DFT-r2SCAN predicts that an In atom (bonded to 5 O; to 6 O without the defect; 2.61 Å from the defect) at two interstitial H from a split H2 (charge 0; as one H on metal and a hydroxyl; the metals nearest to either H are Zn at 1.8 Å, In at 2.0 Å, Zn at 2.5 Å, In at 2.6 Å and In at 2.6 Å) in amorphous In-Zn oxide (In:Zn = 2:1) (remark: not checked against measurements; a learned potential made the glass; with the core hole its sign may differ) has an initial-state In 1s binding-energy shift (relative to its element's mean in the defect-free film) of 0.40 eV and an initial-state In 1s binding-energy shift (relative to the same atom without the defect) of 0.30 eV. DFT-r2SCAN gives an In atom (bonded to 5 O; 3.97 Å from the defect) at an O vacancy (charge +2; the missing O was bonded to 4 In; nearest metals In at 2.3 Å, In at 2.7 Å, In at 2.7 Å, In at 2.9 Å and In at 3.5 Å) in In-Zn-O in the amorphous phase (In:Zn at. ratio 5:1) (remark: not checked against measurements; a learned potential made the glass; includes a lasting rearrangement of the glass; without the cell's charged background, about 0.2 eV higher per unit of positive charge; with the core hole its sign may differ) an initial-state In 1s binding-energy shift (relative to its element's mean in the defect-free film) of -0.04 eV and an initial-state In 1s binding-energy shift (relative to the same atom without the defect) of -0.33 eV. DFT-r2SCAN gives an In atom (bonded to 6 O; 2.81 Å from the defect) at interstitial H (charge +1; as a hydroxyl; nearest metals In at 2.6 Å, Zn at 2.7 Å, In at 2.8 Å, In at 2.8 Å and Ga at 2.9 Å) in amorphous phase of In-Ga-Zn-O with 5:1:6 cation stoichiometry (remark: not checked against measurements; a learned potential made the glass; without the cell's charged background, about 0.2 eV higher per unit of positive charge; with the core hole its sign may differ) an initial-state In 1s binding-energy shift (relative to its element's mean in the defect-free film) of -0.16 eV and an initial-state In 1s binding-energy shift (relative to the same atom without the defect) of -0.08 eV. DFT-r2SCAN gives an In atom (with a share of the trapped electrons; neighbours O at 2.19, 2.20, 2.25, 2.33 and 2.50 Å; nearest metal In at 2.95 Å; 2.49 Å from the defect) at an O vacancy holding one H (charge -1; as H on metal; the missing O was bonded to 1 In, 1 Ga and 1 Zn; nearest metals In at 1.9 Å, Ga at 2.0 Å, Zn at 2.4 Å, In at 2.5 Å and Ga at 3.0 Å) in amorphous phase of In-Ga-Zn-O with 3:2:1 cation stoichiometry (remark: not checked against measurements; a learned potential made the glass; it may ionize in a larger cell; metals trap two of the electrons, and in HSE06 such forms are almost never as stable as charge +1; includes a lasting rearrangement of the glass; without the cell's charged background, about 0.2 eV higher per unit of positive charge; with the core hole its sign may differ) an initial-state In 1s binding-energy shift (relative to its element's mean in the defect-free film) of 0.33 eV and an initial-state In 1s binding-energy shift (relative to the same atom without the defect) of -0.01 eV. DFT-r2SCAN predicts that an In atom (bonded to 6 O; 2.72 Å from the defect) at interstitial H (charge -1; as a hydroxyl; nearest metals Ga at 2.4 Å, In at 2.7 Å, Ga at 3.0 Å, Ga at 3.3 Å and Ga at 3.4 Å) in amorphous phase of In-Ga-Zn-O with 1:4:1 cation stoichiometry (remark: not checked against measurements; a learned potential made the glass; metals trap two of the electrons, and in HSE06 such forms are almost never as stable as charge +1; includes a lasting rearrangement of the glass; without the cell's charged background, about 0.2 eV higher per unit of positive charge; with the core hole its sign may differ) has an initial-state In 1s binding-energy shift (relative to its element's mean in the defect-free film) of 0.15 eV and an initial-state In 1s binding-energy shift (relative to the same atom without the defect) of 0.69 eV. DFT-r2SCAN gives an In atom (bonded to 6 O; 2.94 Å from the defect) at interstitial H (charge -1; as a hydroxyl; nearest metals Zn at 2.4 Å, Zn at 2.4 Å, Zn at 2.5 Å, Zn at 2.8 Å and In at 2.9 Å) in amorphous phase of In-Ga-Zn-O with 1:1:2 cation stoichiometry (remark: not checked against measurements; a learned potential made the glass; it may ionize in a larger cell; metals trap two of the electrons, and in HSE06 such forms are almost never as stable as charge +1; includes a lasting rearrangement of the glass; without the cell's charged background, about 0.2 eV higher per unit of positive charge; with the core hole its sign may differ) an initial-state In 1s binding-energy shift (relative to its element's mean in the defect-free film) of -0.10 eV and an initial-state In 1s binding-energy shift (relative to the same atom without the defect) of -0.12 eV. DFT-r2SCAN predicts that an In atom (bonded to 5 O; 3.96 Å from the defect) at an O vacancy with one H 3.7 Å away (charge -1; as H on metal; the missing O was bonded to 1 In and 2 Ga; the metals nearest to the vacant site are In at 1.5 Å, In at 2.0 Å, In at 2.4 Å, In at 3.3 Å and Ga at 3.3 Å) in In-Ga-O in the amorphous phase (In:Ga at. ratio 1:1) (remark: not checked against measurements; a learned potential made the glass; it may ionize in a larger cell; metals trap two of the electrons, and in HSE06 such forms are almost never as stable as charge +1; without the cell's charged background, about 0.2 eV higher per unit of positive charge; with the core hole its sign may differ) has an initial-state In 1s binding-energy shift (relative to its element's mean in the defect-free film) of -0.08 eV and an initial-state In 1s binding-energy shift (relative to the same atom without the defect) of 0.01 eV. DFT-r2SCAN gives an In atom (with a share of the trapped electrons; neighbours O at 2.19, 2.22, 2.28 and 2.42 Å; nearest metal Ga at 2.94 Å; 1.74 Å from the defect) at an O vacancy (charge 0; the missing O was bonded to 3 In; nearest metals In at 1.7 Å, In at 2.0 Å, In at 2.2 Å, In at 3.2 Å and In at 3.3 Å) in In-Ga-O in the amorphous phase (In:Ga at. ratio 2:1) (remark: not checked against measurements; a learned potential made the glass; with the core hole its sign may differ) an initial-state In 1s binding-energy shift (relative to its element's mean in the defect-free film) of 0.65 eV and an initial-state In 1s binding-energy shift (relative to the same atom without the defect) of 0.69 eV. DFT-r2SCAN predicts that an In atom (bonded to 5 O; 3.61 Å from the defect) at an O vacancy holding one H (charge -1; as H on metal; the missing O was bonded to 1 In and 2 Ga; nearest metals Ga at 1.7 Å, In at 1.8 Å, Ga at 2.2 Å, Ga at 3.2 Å and Ga at 3.3 Å) in In-Ga-O in the amorphous phase (In:Ga at. ratio 1:5) (remark: not checked against measurements; a learned potential made the glass; metals trap two of the electrons, and in HSE06 such forms are almost never as stable as charge +1; without the cell's charged background, about 0.2 eV higher per unit of positive charge; with the core hole its sign may differ) has an initial-state In 1s binding-energy shift (relative to its element's mean in the defect-free film) of 0.09 eV and an initial-state In 1s binding-energy shift (relative to the same atom without the defect) of -0.32 eV. DFT-r2SCAN predicts that an In atom (bonded to 6 O; 2.63 Å from the defect) at interstitial H (charge -1; as a hydroxyl; nearest metals Zn at 2.6 Å, Zn at 2.6 Å, In at 2.6 Å, In at 2.8 Å and In at 2.8 Å) in amorphous phase of In-Ga-Zn-O with 2:1:3 cation stoichiometry (remark: not checked against measurements; a learned potential made the glass; it may ionize in a larger cell; metals trap two of the electrons, and in HSE06 such forms are almost never as stable as charge +1; includes a lasting rearrangement of the glass; without the cell's charged background, about 0.2 eV higher per unit of positive charge; with the core hole its sign may differ) has an initial-state In 1s binding-energy shift (relative to its element's mean in the defect-free film) of 0.03 eV and an initial-state In 1s binding-energy shift (relative to the same atom without the defect) of 0.08 eV. DFT-r2SCAN predicts that an In atom (bonded to 6 O; 3.87 Å from the defect) at an O vacancy (charge +2; the missing O was bonded to 1 In and 2 Ga; nearest metals Ga at 1.9 Å, Ga at 2.3 Å, In at 2.5 Å, In at 3.0 Å and Ga at 3.2 Å) in amorphous phase of In-Ga-Zn-O with 2:3:1 cation stoichiometry (remark: not checked against measurements; a learned potential made the glass; without the cell's charged background, about 0.2 eV higher per unit of positive charge; with the core hole its sign may differ) has an initial-state In 1s binding-energy shift (relative to its element's mean in the defect-free film) of 0.38 eV and an initial-state In 1s binding-energy shift (relative to the same atom without the defect) of 0.34 eV. DFT-r2SCAN gives an In atom (with a share of the trapped electrons; neighbours O at 2.12, 2.19, 2.21, 2.27 and 2.34 Å; nearest metal In at 2.93 Å; 2.08 Å from the defect) at an O vacancy (charge 0; the missing O was bonded to 3 In and 1 Zn; nearest metals In at 2.0 Å, In at 2.1 Å, Zn at 2.5 Å, In at 2.7 Å and Zn at 2.9 Å) in amorphous phase of In-Ga-Zn-O with 3:1:1 cation stoichiometry (remark: not checked against measurements; a learned potential made the glass; it may ionize in a larger cell; with the core hole its sign may differ) an initial-state In 1s binding-energy shift (relative to its element's mean in the defect-free film) of 0.23 eV and an initial-state In 1s binding-energy shift (relative to the same atom without the defect) of 0.18 eV. DFT-r2SCAN gives an In atom (with a share of the trapped electrons; neighbours O at 2.15, 2.16, 2.35 and 2.35 Å; nearest metal Zn at 2.96 Å; 1.63 Å from the defect) at an O vacancy with one H 3.8 Å away (charge -1; as H on metal; the missing O was bonded to 1 Ga and 2 Zn; the metals nearest to the vacant site are In at 1.6 Å, In at 1.8 Å, Zn at 1.9 Å, Zn at 3.5 Å and In at 3.6 Å) in amorphous phase of In-Ga-Zn-O with 5:1:3 cation stoichiometry (remark: not checked against measurements; a learned potential made the glass; it may ionize in a larger cell; metals trap two of the electrons, and in HSE06 such forms are almost never as stable as charge +1; without the cell's charged background, about 0.2 eV higher per unit of positive charge; with the core hole its sign may differ) an initial-state In 1s binding-energy shift (relative to its element's mean in the defect-free film) of 0.28 eV and an initial-state In 1s binding-energy shift (relative to the same atom without the defect) of 0.35 eV. DFT-r2SCAN predicts that an In atom (bonded to 6 O; 3.93 Å from the defect) at interstitial H (charge -1; as a hydroxyl; nearest metals Zn at 2.5 Å, Zn at 2.5 Å, Zn at 2.5 Å, Zn at 2.6 Å and Zn at 3.1 Å) in In-Zn-O in the amorphous phase (In:Zn at. ratio 1:5) (remark: not checked against measurements; a learned potential made the glass; it may ionize in a larger cell; metals trap two of the electrons, and in HSE06 such forms are almost never as stable as charge +1; without the cell's charged background, about 0.2 eV higher per unit of positive charge; with the core hole its sign may differ) has an initial-state In 1s binding-energy shift (relative to its element's mean in the defect-free film) of 0.16 eV and an initial-state In 1s binding-energy shift (relative to the same atom without the defect) of 0.15 eV. DFT-r2SCAN gives an In atom (neighbours O at 2.06, 2.18, 2.20, 2.20 and 2.55 Å; H at 1.87 Å; nearest metal In at 3.14 Å; 1.87 Å from the defect) at an O vacancy holding two H (charge 0; as two H on metals; the missing O was bonded to 4 In; nearest metals In at 2.1 Å, In at 2.2 Å, In at 2.3 Å, In at 2.4 Å and Ga at 3.2 Å) in amorphous phase of In-Ga-Zn-O with 4:1:1 cation stoichiometry (remark: not checked against measurements; a learned potential made the glass; with the core hole its sign may differ) an initial-state In 1s binding-energy shift (relative to its element's mean in the defect-free film) of 0.34 eV and an initial-state In 1s binding-energy shift (relative to the same atom without the defect) of 0.14 eV. DFT-r2SCAN predicts that an In atom (bonded to 6 O; 3.71 Å from the defect) at an O vacancy holding one H (charge +1; as H on metal; the missing O was bonded to 4 In; nearest metals In at 2.2 Å, In at 2.3 Å, In at 2.3 Å, In at 2.4 Å and In at 3.6 Å) in amorphous In-Ga oxide (In:Ga = 3:1) (remark: not checked against measurements; a learned potential made the glass; without the cell's charged background, about 0.2 eV higher per unit of positive charge; with the core hole its sign may differ) has an initial-state In 1s binding-energy shift (relative to its element's mean in the defect-free film) of 0.07 eV and an initial-state In 1s binding-energy shift (relative to the same atom without the defect) of -0.01 eV. DFT-r2SCAN predicts that an In atom (neighbours O at 2.12, 2.13, 2.14, 2.22, 2.26 and 2.27 Å; nearest metal Zn at 2.98 Å; 3.53 Å from the defect) at an O vacancy (charge +2; the missing O was bonded to 2 Ga; nearest metals Ga at 1.6 Å, Ga at 2.7 Å, Zn at 2.8 Å, Ga at 3.1 Å and In at 3.5 Å) in amorphous phase of In-Ga-Zn-O with 1:3:2 cation stoichiometry (remark: not checked against measurements; a learned potential made the glass; includes a lasting rearrangement of the glass; without the cell's charged background, about 0.2 eV higher per unit of positive charge; with the core hole its sign may differ) has an initial-state In 1s binding-energy shift (relative to its element's mean in the defect-free film) of -0.44 eV and an initial-state In 1s binding-energy shift (relative to the same atom without the defect) of -0.58 eV.